First-principles data

crystal  space group  system  theory  result
CoIrNi2Cu2  C2/m, monoclinic  -  PBEsol+SOC  D(E) averaged from about 0.2 eV below to about 0.2 eV above EF 1.207 states/eV per atom; maximum spin magnetic moment on a single atom 1.663 μ_B; maximum magnitude of the site-projected orbital moment 0.094 μ_B
BaBiO3  Pm-3m  -  rSCAN  D(E) averaged from about 0.2 eV below to about 0.2 eV above EF 0.151 states/eV per atom
2H-niobium disulfide  -  -  rMGGAC  D(E) averaged from about 0.2 eV below to about 0.2 eV above EF 0.894 states/eV per atom
LiSmPd2P2  P-3m1  -  BEEF-vdW  D(E) averaged from about 0.2 eV below to about 0.2 eV above EF 1.453 states/eV per atom; spin polarisation near the Fermi level 66.36 %; maximum spin magnetic moment on a single atom 5.367 μ_B
PtTa2Te6  C2/m  at 1 GPa  rev-vdW-DF2  D(E) averaged from about 0.2 eV below to about 0.2 eV above EF 0.415 states/eV per atom
Zr4Cr2IrRh  P4/mmm, tetragonal  -  DFT-r2SCAN  D(E) averaged from about 0.2 eV below to about 0.2 eV above EF 0.603 states/eV per atom; spin polarisation near the Fermi level -38.30 %; maximum spin magnetic moment on a single atom 2.242 μ_B
θ-TaN  P-6m2  -3.6% biaxial strain in the (10-10) plane  DFT-r2SCAN  D(E) averaged from about 0.2 eV below to about 0.2 eV above EF 0.026 states/eV per atom; strain energy Es 78.98 meV atom⁻¹; mean in-plane normal stress in the tension-positive convention -34.78 GPa
Nb2TiZr2N5  R3m, rhombohedral  at the lattice parameters of Cr2TiZr2N5  DFT-PBEsol  D(E) averaged from about 0.2 eV below to about 0.2 eV above EF 0.341 states/eV per atom
Mn3Co3Ni2  Immm  +3% biaxial strain in the (100) plane, other dimensions held  DFT-r2SCAN  D(E) averaged from about 0.2 eV below to about 0.2 eV above EF 1.025 states/eV per atom; spin polarisation near the Fermi level -26.98 %; maximum spin magnetic moment on a single atom 3.374 μ_B
MoSiC2  P-4m2, tetragonal  external pressure of 7.5 GPa  TPSS  D(E) averaged from about 0.2 eV below to about 0.2 eV above EF 0.706 states/eV per atom; mean Fermi velocity ⟨vF⟩ 3.786 10⁵ m/s
Ni2PdCuIn2  P3m1, trigonal  -  DFT-r2SCAN  D(E) averaged from about 0.2 eV below to about 0.2 eV above EF 0.505 states/eV per atom
LaIrPdSb2  P4/nmm, tetragonal  uniaxial strain ∥ [001]: -4.5%  DFT-PBEsol  D(E) averaged from about 0.2 eV below to about 0.2 eV above EF 0.438 states/eV per atom; strain energy Es 12.15 meV atom⁻¹; uniaxial stress (+ tensile, − compressive) -3.774 GPa
TaSn  P63/mmc, hexagonal  -  vdW-DF-cx  D(E) averaged from about 0.2 eV below to about 0.2 eV above EF 1.120 states/eV per atom
PtIn2SnO6  R3, rhombohedral  -  DFT-HSE06  D(E) averaged from about 0.2 eV below to about 0.2 eV above EF 0.220 states/eV per atom
Ir2RhCo4Ni  P4/mmm, tetragonal  -  HLE17  D(E) averaged from about 0.2 eV below to about 0.2 eV above EF 0.846 states/eV per atom; spin polarisation near the Fermi level -62.72 %; maximum spin magnetic moment on a single atom 1.932 μ_B
AuIn5  Cmmm, orthorhombic  -  optB88-vdW  D(E) averaged from about 0.2 eV below to about 0.2 eV above EF 0.476 states/eV per atom
TaTiW4  C2/m  -  DFT-PBEsol  D(E) averaged from about 0.2 eV below to about 0.2 eV above EF 0.659 states/eV per atom
In5AsSb4  R-3m, rhombohedral  -  rSCAN  D(E) averaged from about 0.2 eV below to about 0.2 eV above EF 0.609 states/eV per atom
Cr  Im-3m  +2.25% shear strain between [001] and [110]  optPBE-vdW  D(E) averaged from about 0.2 eV below to about 0.2 eV above EF 0.733 states/eV per atom; mean Fermi velocity ⟨vF⟩ 5.152 10⁵ m/s; strain energy Es 1.668 meV atom⁻¹; shear stress τ 2.093 GPa
NbMo6  R-3m, rhombohedral  +2.4% (0001) biaxial strain  DFT-r2SCAN  D(E) averaged from about 0.2 eV below to about 0.2 eV above EF 0.514 states/eV per atom; strain energy Es 20.95 meV atom⁻¹; mean in-plane normal stress in the tension-positive convention 8.906 GPa
Ta2MoS4Se2  P3m1, trigonal  -  HSE06+D3(BJ)  D(E) averaged from about 0.2 eV below to about 0.2 eV above EF 0.431 states/eV per atom
ScAg5  C2/m, monoclinic  +1% (010) biaxial strain  DFT-r2SCAN  D(E) averaged from about 0.2 eV below to about 0.2 eV above EF 0.454 states/eV per atom; strain energy Es 0.403 meV atom⁻¹; mean in-plane normal stress in the tension-positive convention 0.352 GPa
Ti2Cu3  Cmcm  -  DFT-r2SCAN  D(E) averaged from about 0.2 eV below to about 0.2 eV above EF 0.519 states/eV per atom; spin polarisation near the Fermi level 17.43 %; maximum spin magnetic moment on a single atom 0.577 μ_B
BaZnPb2  I4/mmm, tetragonal  -  DFT-r2SCAN  D(E) averaged from about 0.2 eV below to about 0.2 eV above EF 0.465 states/eV per atom